First-principles data

Compound & System & Functional & Remark & Transition level above valence band of amorphous Y2O3 (+2/+1) [eV] \\
\hline
an O vacancy near the interface of amorphous Y2O3 on amorphous SiO2 & 4.3 Å into the amorphous SiO2 from interface 1, at a site bonded to 2 Si & DFT (r2SCAN) & one site in one model; a metastable level in HSE06; not converged with the cell's size; the same calculation in HSE06 missed its lab check & 1.90 \\